Calculated properties

| Formula | Symmetry | Case | Theory | Remark | Result |
|---|---|---|---|---|---|
| bare Mo(110) | - | one impact of a neutral 25 eV Ar atom, incident along the normal, on a line that passes 1.56 Å from Mo at the top and 1.68 Å from Mo at the top, slab at 0 K, at the moment of the greatest force on the projectile | DFT (r2SCAN) | not checked against measurements; one trajectory, not a mean | potential energy referenced to the undisturbed surface and a distant projectile 14.12 eV |
| B1 magnesia | - | P-for-O substitution, net spin moment: 2 μB for charge +1, 1 μB for charge 0 | DFT (r2SCAN) | such energies were too low in their lab check | vertical PL energy, conduction band electron captured by the defect at q = +1 3.18 eV; vertical absorption energy for exciting an electron from the defect at charge 0 to the conduction band 5.15 eV; vertical transition energy for radiative hole capture, initial charge state 0 0.54 eV; Franck-Condon photoionization energy for hole release from charge +1 2.51 eV |
| lone Ru adatom on the Pd-alloyed Ta(110) surface, with Pd in 25% of top-layer sites | - | - | RPBE | the same calculation in r2SCAN+rVV10 missed its lab check on metal adatoms; the added element's arrangement is assumed | adsorption energy relative to the free atom (negative = bound) -5.844 eV |
| amorphous WO3 with 4.1 OH/nm² (model of the native oxide on W) | - | bis(cyclopentadienyl)ruthenium adsorbed, 1.46 nm² supercell | transition-state theory on rev-vdW-DF2//r2SCAN+rVV10 | not checked against measurements; one patch of a glass that a learned potential made | Arrhenius activation energy for molecular desorption (250 °C) 0.74 eV; log10 of the first-order rate constant for molecular desorption in s⁻¹ at 150 °C 8.0; log10 of the first-order rate constant for molecular desorption in s⁻¹ at 250 °C 9.7; log10 of the first-order rate constant for molecular desorption in s⁻¹ at 350 °C 10.9; log10 of the first-order rate constant for molecular desorption in s⁻¹ at 450 °C 11.7 |
| clean Pt(111) surface | - | reaction MoCp2H2 → C10H11Mo* + H* (by C-H scission; MoCp2H2 = bis(cyclopentadienyl)dihydridomolybdenum), 1.07 nm² supercell | RPBE//r2SCAN+rVV10 | r2SCAN+rVV10 missed its lab check on barriers; its electronic state is in doubt; the adsorbed molecule has a nearly broken bond | ETS − EIS, with the adsorbed state as initial state (IS) 0.29 eV |
| gas-phase dissociative ionization e⁻ + Al(nPr)Cl2 → AlCl2⁺ + nPr + 2 e⁻ | - | - | PBE0-D3(BJ)//ωB97X-D3(BJ) | not checked against measurements | 0 K thermochemical threshold energy 11.16 eV |
| gaseous SiF3 | - | name: silicon trifluoride | ωB97M-V without VV10//ωB97X-D3(BJ) | not checked against measurements | isotropic static electronic polarizability 3.96 Å^3 |
| reaction of HF with In(OH)2(H2O)–PH2 (model compound for InP) that cleaves the In–P linkage in aqueous solution | - | no further explicit waters, etchant at 1 mol/L, a path on which the metal first binds the new group | r2SCAN-D4/SMD//B3LYP-D4 | this method missed its lab check; the metal has fewer neighbors than in many solids, so may react far more easily than its film; the metal may hold too few waters; ωB97M-V's barriers on metals are below measured ones | Δ‡G at 25 °C (greatest increase from the reactants or any preceding local minimum, counting those off the path) 93.4 kJ mol⁻¹; log10 of the Eyring rate constant per bond (s⁻¹) at 25 °C and 1 M etchant -3.6 |
| the aqueous equilibrium [Pb(H2O)6]²⁺ ⇌ [Pb(OH)(H2O)4]⁺ + H2O + H⁺ | - | - | r2SCAN-D4/SMD//B3LYP-D4 with 12 explicit outer waters | the same calculation in ωB97M-V/SMD missed its lab check; the method's mean absolute error on like measurements is 2.6 log units | −log Ka at 25 °C 3.7 |
| Si(100)-p(2×2) (clean, buckled dimers) | - | surface Si atom (bonded to 3 Si, and to Cl of the adsorbate; 0.3 Å below the adsorbate-free surface's top heavy atom; one of 2 alike) beside reacted NbCl5 (split into Cl2Nb (on Si) and 3 × Cl (on Si)), surface coverage 0.85 nm⁻² | PBEsol ΔSCF on r2SCAN+rVV10 geometries | its lab check passed, but had no case like this; other products may be lower | binding energy Eb of the silicon 2p3/2 level with respect to the vacuum level of the surface without adsorbates (calibrated to one measured line) 105.06 eV; XPS chemical shift of Si 2p3/2 from the substrate component 0.72 eV |
| tetragonal (P42/nmc) HfO2 with Y on 6.25% of the cation sites and Nb on 6.25% of the cation sites | - | clamped to the polar phase's (001) plane at 0% biaxial strain, in its own lowest orientation, one quasi-random Hf28Y2Nb2O64 cell | DFT (PBEsol) | not checked against measurements; the tetragonal cell is distorted, and is tetragonal only on average | smallest pseudocubic lattice constant 5.029 Å; intermediate pseudocubic lattice constant 5.066 Å; maximum pseudocubic lattice parameter 5.236 Å |
| gas-phase dissociative ionization e⁻ + TiMeF → TiF + CH3⁺ + 2 e⁻ | - | - | PBE0-D3(BJ)//ωB97X-D3(BJ) | not checked against measurements | 0 K thermochemical threshold energy 12.65 eV |
| reaction Rh(acac)2* → Rh(CH3C(O)CHC(CH2)O)(acac)* + H* on Si-terminated MnP-type RhSi(011) (axes b < a < c) | - | acac: acetylacetonate | RPBE//rev-vdW-DF2 | this method puts whole depositions too far uphill | energy of reaction with all species adsorbed separately 0.46 eV |
| tetragonal HfO2 (P42/nmc) whose cation sites are 6.25% Y and 6.25% Sc and whose O sites are 3.12% vacant for charge compensation | - | no applied stress, one SQS realization with cell contents Hf28Y2Sc2O62 | HSE06 on r2SCAN+rVV10 geometries | not checked against measurements; the tetragonal cell is distorted, and is tetragonal only on average | calculated energy band gap (counting any defect levels) 5.92 eV |
| α-cristobalite SiO2(101) with a single-silanol density of 4.9 nm⁻² | - | band of the torsion of OH bonded to Si (one mode per cell) at the reacting site before the step O-Hf(C5H5)(NMe2)2* → O-HfH(C5H5)(NMe2)* + MeN=CH2 (earlier: HfCp(NMe2)3 binds at O-H and loses NMe2 as HNMe2), cell area 1.6 nm² | r2SCAN+rVV10 | not checked against measurements | IR intensity per cell with the field normal to the surface 1.6 km/mol |
| the reaction Rh(CH2CHCH2)* + O* → Rh* + CH2CH(CH2)O* on Rh(211) | - | - | optB88-vdW//rev-vdW-DF2 | this method puts whole depositions too far uphill | energy of reaction with all species adsorbed separately 1.25 eV |
| amorphous SiBCN (hydrogen content 8 at.%, cell composition Si28B24N54C8H10) | - | reaction Si-N + H2 → Si-H + H-N of one molecule with one Si-N bond, one reaction site selected for a low transition state, bond length 1.97 Å, 4 N on the attacked Si, 1 B and 3 Si on the leaving N, angles to that bond at N of 82°, 106° and 126° | PBE0-D3(BJ) on r2SCAN+rVV10 geometries | barely checked against measurements; the glass is a bond-switching model; this glass's gap and easiest reactions may be those of defects; probably about 0.2 eV too low, to judge by coupled cluster on molecules | transition state energy ETS (referenced to the free gas and pristine glass) 0.71 eV; ΔE‡ relative to the molecule's lowest minimum beside the bond 0.85 eV |
| gas-phase dissociative electron attachment e⁻ + In(SiMe3)Cl2 → InCl2⁻ + SiMe3 | - | - | ωB97M-V//ωB97X-D3(BJ) | not checked against measurements | 0 K thermochemical threshold energy -0.39 eV |
| a free-standing (001) film of 2 cation layers cut from polar orthorhombic (Pca21) ZrO2 | - | polar axis c, 1×2 cell, with 1 × (O²⁻ added on the positive face and O²⁻ taken off on the negative face) per 53 Å² cell, faces named by its polarization as cut | r2SCAN+rVV10 | not checked against measurements; the film left that phase as it relaxed, and what it became depends on the search | average nearest-neighbour bond length in cation plane 1 starting from the polarisation's positive face 2.053 Å; average nearest-neighbour bond length in cation plane 2 starting from the polarisation's positive face 2.046 Å |
| first transition state in the aqueous cleavage of the Si-N bond of SiF3-NHSiH3 (a cluster model of silicon nitride) by water (helped by NH4⁺) | - | 3 further explicit waters, etchant at 1 mol/L, associative path; at this point: Si-O forms | B3LYP-D4/C-PCM | - | d(Si–N) for the bond to the leaving group 1.675 Å; absolute value of the imaginary frequency 47 1/cm; forming Si–O bond distance 2.536 Å; ∠(forming bond, bond to LG) 80 deg |
| a free-standing (01-11) film of 6 cation layers cut from hexagonal (P-3m1) La2O3 | - | indexed on a 3.9 × 3.9 × 6.1 Å cell, 2×1 cell, with 5 H2O taken up on each face per 55 Å² cell | r2SCAN+rVV10 | not checked against measurements | average bond length d_avg of surface O coordinated to 4 metal atoms 2.40 Å; mean net Bader charge of surface O coordinated to 4 metal atoms -1.36 e; average bond length d_avg of surface O coordinated to 5 metal atoms 2.60 Å; mean net Bader charge of surface O coordinated to 5 metal atoms -1.38 e; mean OH–cation bond distance for surface OH with 1 cation neighbour 2.60 Å; average Bader charge of surface OH bonded to 1 cation -0.74 e |
| dipolar dissociation (DD) channel e⁻ + SiF3Cl → Cl⁻ + [SiF3]⁺ + e⁻ (gas phase) | - | - | r2SCAN-D4//ωB97X-D3(BJ) | not checked against measurements | 0 K thermochemical threshold energy 10.60 eV |
| AlN (aluminum nitride) | P6_3mc, hexagonal | ordered alloy with yttrium at a site fraction x = 1/2 on the aluminum sublattice, wurtzite, charge-neutral AlYN2 supercell, space group P3m1, Y occupying entire (0001) planes, uniaxial tension along [0001], other stress components relaxed | HSE06 on r2SCAN geometries | not checked against measurements; earlier instabilities weren't tested | ideal tensile strength estimated at the r2SCAN peak strain 26.7 GPa |
| Al,Nb-codoped polar orthorhombic HfO2 (Pca2₁) with 6.25% Al and 6.25% Nb on the cation sites | - | zero external stress, one Hf28Al2Nb2O64 SQS supercell, one domain, index 1 for the long axis and 3 for the polar axis, pointing along P relative to fluorite | DFT (LDA) | not checked against measurements | piezoelectric charge constant d33 -2.3 pm/V; piezoelectric charge constant d31 -3.4 pm/V; piezoelectric charge constant d32 -1.8 pm/V; piezoelectric charge constant d15 -3.2 pm/V; piezoelectric charge constant d24 8.5 pm/V; effective d33,f of a film clamped by its substrate, along c -3.94 pm/V |
| monoclinic (P21/c) HfO2 with Sn on 6.25% of the cation sites and uncompensated vacancies on 3.12% of the O sites | - | stress-free, one quasi-random Hf30Sn2O62 cell | r2SCAN+rVV10 | not checked against measurements | bulk modulus (Voigt–Reuss–Hill average) 179 GPa; GH 96 GPa |
| the reaction CH3C(C)C(C)CH2* + O* → CH3C(C)C(C)CH* + OH* on Ru(10-11) | - | - | harmonic transition-state theory on r2SCAN+rVV10//rev-vdW-DF2 | the same calculation in rev-vdW-DF2 missed its lab check on barriers | log10 of the site-normalized forward rate constant in s⁻¹ at unit coverages, 200 °C -5.0; log10 of the site-normalized forward rate constant in s⁻¹ at unit coverages, 300 °C -1.8; log10 of the site-normalized forward rate constant in s⁻¹ at unit coverages, 400 °C 0.4; log10(k_rev/s⁻¹) at 300 °C, per site at unit coverages 2.3 |
| gas-phase ion-pair formation e⁻ + SiF2(SMe) → SiF(SMe)⁺ + F⁻ + e⁻ | - | - | CCSD(T)//ωB97X-D3(BJ) | not checked against measurements | 0 K thermochemical threshold energy 10.32 eV |
| gaseous Ti(C8H13O3)2(OiPr)2 (C8H13O3 has SMILES CC([O-])=CC(=O)OC(C)(C)C) | - | from the crystal with space group C2/c, 2 formula units per primitive cell, hypothetical packing copied from the Zr analogue, an ordered model of a disordered crystal | rev-vdW-DF2 | - | μ 3.87 D; mean distance between bonded titanium and oxygen atoms 1.979 Å |
| reaction IrH(PF3)4(g) + SiHCl3(g) + 1/2 H2(g) → IrSi(s) + 4 PF3(g) + 3 HCl(g) | - | - | ωB97M-V with measured sublimation enthalpies and rev-vdW-DF2's formation energy of the solid | this method missed its lab check | enthalpy of reaction at 298 K 3.34 eV |
| a-In–Ga–Zn–O with cation ratio In:Ga:Zn = 3:2:1 | - | In atom (with a share of the trapped electrons; neighbours O at 2.15, 2.22, 2.26, 2.27 and 2.30 Å; nearest metal In at 2.81 Å; 2.7 Å from the defect) at interstitial H (charge -1; as a hydroxyl; nearest metals Zn at 2.3 Å, Ga at 2.5 Å, In at 2.7 Å, In at 2.7 Å and In at 2.7 Å) | DFT (r2SCAN) | a learned potential made the glass; it may ionize in a larger cell; metals trap two of the electrons, and in HSE06 such forms are almost never as stable as charge +1; includes a lasting rearrangement of the glass | defect-induced increase in the s-electron population of the atom's sphere 0.08 |
| a proton bound to O at the 180° domain wall on (010) in polar orthorhombic (Pca21) HfO2 | - | with the tetragonal pattern kept and the polar layers in register, charge +1, defect at (0.25, 0.75, 0.25) of the non-polar parent's cell, 3-fold O site, one defect per 53 Å² of wall, wall moving with oxygen staying in its cation tetrahedron | LDA on r2SCAN+rVV10 geometries | not checked against measurements | activation energy for motion of an equal area of pristine domain wall 0.191 eV |
| amorphous Si3N4 with 4.3 NH2 and 4.3 NH per nm² | - | reaction N-H* + HfCl4 → N-HfCl3* + HCl at a full inhibitor layer of pivalic acid (bound by tBuCOOH + NH2* → C5H9O2* + NH3; 3.4 per nm²), 1.16 nm² cell, gas at 10 Pa | transition-state theory on rev-vdW-DF2//r2SCAN+rVV10 | not checked against measurements; from a constrained structure, not a true saddle; its edge-sharing tetrahedra may be unusually reactive; one patch of a glass that a learned potential made; the slab has a lower form; with estimated vibrations | Arrhenius activation energy referenced to the adsorbed state at 250 °C 3.71 eV; log k (base 10, k in s⁻¹) for the surface reaction from the adsorbed state at 250 °C -24.9; log10 of the fraction of impinging molecules that react at 250 °C -39.3 |